{"formula": "Al(CH3CH(CH2)CH3)Cl surface species on Ni2Al3(10-11) cut so that Al forms the outermost layer", "xc": "rev-vdW-DF2", "nearest-neighbour distance from adsorbate Al to surface Al [Å]": 2.67, "shortest Cl–Al bond length between adsorbate and surface [Å]": 2.35, "d(Al–C) in the adsorbate [Å]": 2.00, "maximum C–C bond distance in the adsorbate [Å]": 1.54, "d(Al–Cl) in the adsorbate [Å]": 2.42}
{"formula": "Al(CH3)3 adsorbed on Al-terminated RuAl(100) precovered with 5.6 Cl per nm²", "case": "slab cell with a surface area of 1.07 nm²", "xc": "rev-vdW-DF2", "remark": "the search may have missed a lower arrangement of the layer", "nearest-neighbour distance from adsorbate Al to surface Al [Å]": 2.60, "shortest Al–Ru bond length between adsorbate and surface [Å]": 2.74, "shortest C–Al bond length between adsorbate and surface [Å]": 2.14, "longest intra-adsorbate Al-C bond length [Å]": 2.19}
{"formula": "adsorbed Al(C2H5)2 on the Al/Cu-terminated (001) facet of the η2 phase of CuAl (lattice parameters a > c > b)", "xc": "rev-vdW-DF2", "nearest-neighbour distance from adsorbate Al to surface Al [Å]": 2.61, "shortest Al–Cu bond length between adsorbate and surface [Å]": 2.66, "shortest C–Al bond length between adsorbate and surface [Å]": 2.21, "longest intra-adsorbate Al-C bond length [Å]": 2.19, "r(C–C) within the adsorbate [Å]": 1.53}
{"formula": "Al(acac)I2/NiAl(100) (Al-terminated)", "case": "acac: acetylacetonate", "xc": "rev-vdW-DF2", "nearest-neighbour distance from adsorbate Al to surface Al [Å]": 2.65, "shortest C–Al bond length between adsorbate and surface [Å]": 2.10, "shortest O–Al bond length between adsorbate and surface [Å]": 1.81, "shortest I–Al bond length between adsorbate and surface [Å]": 2.89, "maximum C–C bond distance in the adsorbate [Å]": 1.52, "d(Al–O) in the adsorbate [Å]": 1.85}